Calculated properties

crystal, symmetry, case, theory, remark, result
IrSi (iridium silicide), Pnma, native silicon interstitial (Si_i), RPBE + transition-state theory with r2SCAN vibrations, "the same calculation in r2SCAN missed its lab check on diffusion in compounds; the perfect crystal would probably distort at 0 K; the crystal distorts easily, so it may depend on the cell", log10 of the defect diffusion coefficient along the b axis in cm²/s at 300 °C -7.3
half-monolayer (2×1) phase of O in triply coordinated sites on Mo(110), -, "C atom (bonded to 3 H and C) of intact adsorbed EtOH, adsorbed at an areal density of 0.89/nm²", PBEsol ΔSCF on r2SCAN+rVV10 geometries, the hole is probably overscreened in this small cell, BE(C 1s) relative to the Fermi edge with single-line experimental calibration 285.75 eV
formation of the [Sn(OH)5(H2O)]⁻ anion by H⁺ release from aqueous [Sn(OH)4(H2O)2], -, -, ωB97M-V/C-PCM//B3LYP-D4 with no outer waters and a literature proton hydration energy, the same calculation in ωB97M-V/SMD missed its lab check, pK_a at 25 °C 5.6
TiSi2 (titanium silicide), Fddd, "Li dissolved, element-rich limits at μi = μi(pure element) or where a vacancy formation energy reaches zero, other compounds neglected", PBEsol on r2SCAN geometries, the same calculation in r2SCAN missed its lab check, "equilibrium activation energy Q for diffusion via Si vacancies in the Ti-rich limit, measured from its lowest-energy site 2.54 eV; activation energy for Si-vacancy-mediated diffusion at equilibrium under Si-rich conditions, referenced to the most stable site 4.63 eV"
"hydroxylated monoclinic HfO2(-111), with 2.3 terminal OH and 2.3 bridging OH per nm²", -, "C atom (bonded to 2 C and S) of intact adsorbed PhSH, coverage 0.76 per nm²", HSE06 ΔSCF on r2SCAN+rVV10 geometries, not checked against measurements, core-level C 1s binding-energy shift (relative to C bonded to 2 C and S in gaseous PhSH) -0.74 eV
surface reaction CH3CH2CH2CH2_ads → CH3CH2CH2CH_ads + H_ads on NiSi(010) terminated by both Ni and Si atoms (axis convention b < a < c), -, -, rev-vdW-DF2, -, "stretched C-H bond length in the TS geometry (bond breaking) 1.91 Å; abs(ν_imag) at the TS, rigid slab 746 cm^-1; net charge on the adsorbate at the saddle point (Bader partitioning) -1.14 e; ΔZPE‡ (forward) -0.17 eV"
interstitial O in amorphous In-Ga-Zn oxide (In:Ga:Zn = 2:3:1), -, "at a site where it rests at charge 0 as a peroxide ion, with O bonded to In at 2.10 Å, In at 2.13 Å, and O bonded to Ga at 1.91 Å, In at 2.33 Å, Fermi level at the conduction band minimum, against ½O2", DD-PBE0, "a learned potential made the glass; not checked against measurements, and a related check on crystals missed; one site in one model", formation energy at charge 0 1.04 eV; formation energy at charge -2 -1.83 eV
reaction Zn(C2H5)(hfac)* → Zn(hfac)* + C2H5* on Ir(111), -, hfac: hexafluoroacetylacetonate, r2SCAN+rVV10//rev-vdW-DF2, the same calculation in rev-vdW-DF2 missed its lab check, "Ea from the adsorbed reactant 0.16 eV; transition-state level on the energy profile, with the gas-phase reactant as zero -3.30 eV"
Cl⁺ fragment ion production via e⁻ + HfCl3(NSi2H6) → HfCl2(NSi2H6) + Cl⁺ + 2e⁻ in the gas phase, -, -, r2SCAN-D4//ωB97X-D3(BJ), not checked against measurements, thermodynamic energy threshold E_thr at 0 K 18.30 eV
"amorphous Si2N2O surface terminated with 1.7 NH2, 3.4 OH and 3.4 NH groups per nm²", -, "reaction Ru(tmm)(CO)3 → RuC7H6O3* (in which the surface's Si-N bond parts; Ru(tmm)(CO)3 = tricarbonyl(trimethylenemethane)ruthenium), supercell area of 1.18 nm²", optB88-vdW//r2SCAN+rVV10, not checked against measurements; its edge-sharing tetrahedra may be unusually reactive; one patch of a glass that a learned potential made; the slab has a lower form, ΔE_rxn (separated reactants → adsorbed products) -0.71 eV
beta-Si3N4, -, "nitrogen-site carbon neighboring nitrogen-site carbon (C_N–C_N), charge -1, spin 1/2, on the N site with 3 Si at a mean 1.73 Å and the N site with 3 Si at a mean 1.73 Å, about C3h symmetry, nucleus: Si with 4 N at 1.73 Å, 3.88 Å from the atom with the most spin, mean of 3 alike", hybrid DFT (HSE06), this charge is never the stable one; the isotropic part lacks core polarization, ²⁹Si principal hyperfine coupling constant (smallest in magnitude) 0.77 MHz; intermediate-magnitude principal value of the ²⁹Si hyperfine tensor 1.00 MHz; largest-magnitude principal value of the ²⁹Si hyperfine tensor 1.39 MHz
single gas-phase pair of neutral F and Al atoms, -, "vs. Ecm, classical scattering on the repulsive part of V(r), lowest state found", scalar-relativistic ωB97M-V, not checked against measurements, transport cross section at 100 eV 2.11 Å²; transport cross section at 300 eV 1.10 Å²; transport cross section at 1000 eV 0.454 Å²; transport cross section at 3000 eV 0.181 Å²
amorphous In-Ga-Zn-O (In:Ga:Zn = 2:2:1), -, "Ga atom (bonded to 4 O; 3.26 Å from the defect) at interstitial H (charge +1; as a hydroxyl; nearest metals Ga at 2.3 Å, Ga at 2.5 Å, Ga at 2.5 Å, In at 2.6 Å and Zn at 3.0 Å)", DFT (r2SCAN), "not checked against measurements; a learned potential made the glass; without the cell's charged background, about 0.2 eV higher per unit of positive charge; with the core hole its sign may differ", "initial-state Ga 1s core-level binding energy shift relative to the Ga average in the defect-free film 0.27 eV; Ga 1s binding energy shift in the initial-state approximation, relative to the same atom without the defect 0.20 eV"
O_i in a-InGaZnO4, -, "at a site where it rests at charge 0 as a peroxide ion, with O bonded to Ga at 1.84 Å, In at 2.18 Å, and O bonded to Zn at 1.98 Å, Zn at 2.02 Å, Fermi level at the conduction band minimum, against ½O2", HISS, "a learned potential made the glass; not checked against measurements, and a related check on crystals missed; one site in one model", formation energy at charge 0 0.89 eV; formation energy at charge -2 -1.79 eV
wurtzite-type GaN with antimony substituted on 25% of the cation sites, -, "fully relaxed, one Ga36Sb12N48 SQS, uniform switching through the layered hexagonal (P6_3/mmc) structure", r2SCAN+rVV10, not checked against measurements; an electronic state is unsure, "ferroelectric switching barrier 429.1 meV per formula unit; energy offset of the reversed-polarization state from the starting state, without dopant migration 42.9 meV per formula unit; spontaneous polarisation along c, taken as half the switched charge 124.0 μC cm⁻²"
"polar orthorhombic (Pca21) HfO2 with La on 6.25% of the cation sites, Y on 6.25% of the cation sites and compensating vacancies on 3.12% of the O sites", -, "stress-free, one quasi-random Hf28La2Y2O62 cell, uniform polarization reversal with oxygen crossing the cation planes, through Pbcm", HSE06 on r2SCAN+rVV10 geometries, -, calculated band gap Eg (at the transition state) 5.06 eV
SnO2 (P42/mnm) doped on the O site at an atomic ratio F/(F + O) = 1.04% (5.7×10²⁰ cm⁻³), -, "periodic neutral impurities, r2SCAN lattice of the undoped host, spin-orbit coupling neglected", TASK on r2SCAN geometries, not checked against measurements, "Fermi-surface band velocity as a fraction of the undoped band's, corrected for folding by the dopant superlattice 1; band-unfolding weight on the Fermi surface 98 %; fraction of the band's weight on fluorine at the Fermi surface 0.4 %; fraction of the band on the replaced host atom prior to doping, at the Fermi surface 0.5 %"
OH-terminated amorphous SiO2 (4.1 OH nm⁻²), -, "band of the Si-O stretch of OH bonded to Si (mixed with the motion of the slab's own bonds; the higher in wavenumber of 2 such; one mode per cell) at the reacting site before the step O-H* + SiH2I2 → O-SiH2I* + HI, simulation cell of 1.5 nm²", r2SCAN+rVV10, "one small patch, and a learned potential made the glass", ⟨d⟩ of the stretching bonds 1.620 Å; bond-projected interatomic force constant in Cartesian coordinates 28.6 eV/Å²; contrib. of named motion to band 66 %
α-AlF3(01-12) carrying one AlF3 adspecies, -, "reaction Al* + 3 F* + SiBr4(g) → AlF2Br(g) + SiFBr3(g) at the added Al atom (originally bonded to 5 F), cell area 1.92 nm²", ωB97M-V//r2SCAN+rVV10, r2SCAN+rVV10 missed its lab check on which materials etch, ΔE_rxn per atom removed (overall reaction) 2.99 eV
SrTiO3 perovskite, -, "(111) film clamped to the lattice of SrRuO3, space group Cc, pseudocubic axes a ≤ b ≤ c, single domain at 0 K and fixed strain", r2SCAN+rVV10 with PBEsol's Born charges and ε∞, "this method missed its lab check; functionals disagree on whether it's polar; seems to include a switch that may be irreversible; the cell is polar, so this may be a frozen ferroelectric's response; omits the quantum motion that keeps real SrTiO3 non-polar", "out-of-plane differential permittivity averaged over fields from −1 to +1 MV/cm 310; change in out-of-plane polarization from 0 to 1 MV/cm, for the stiffer sign of the field 10.89 μC cm⁻²; out-of-plane energy storage density at 1 MV/cm (stiffer polarity) 4.49 J/cm³"
the asymmetric 43° grain boundary (-6 4 2 11)/(3 -2 -1 -1) in hcp Ru, -, -, RPBE, not checked against measurements, grain boundary energy (γgb) 1.98 J m⁻²
aqueous [ZrF3(H2O)5]⁺, -, "distorted square antiprismatic, singlet", ωB97M-V/SMD//B3LYP-D4 with no outer waters, -, minimum zirconium–fluorine Wiberg bond index 0.67; maximum Zr–F bond order (Wiberg) 0.69; minimum zirconium–water Wiberg bond index 0.25; largest Zr–water Wiberg bond order 0.31
"H-terminated Si(100)-(2×1), one H per dimer atom", -, "etch step (*Si)2(*SiH)Si(OH) + H2O(g) + NH3(g) → (*Si)2Si(OH)2 + *SiH2 + NH3(g) (H2O breaking the Si-Si dimer bond, with NH3 as the proton's relay), cell area 1.18 nm²", r2SCAN+rVV10, the saddle covers only part of the step, zero-point vibrational energy correction to the barrier from the adsorbed state 0.02 eV; ΔZPE of the transition state relative to the separated reactants 0.21 eV
gas-phase reaction Al(C2H5)2(CH3O) → Al(C2H5)(CH3O) + C2H5, -, -, rev-vdW-DF2//PBE0-D3(BJ), not checked against measurements, ΔH_298K of reaction 294.4 kJ/mol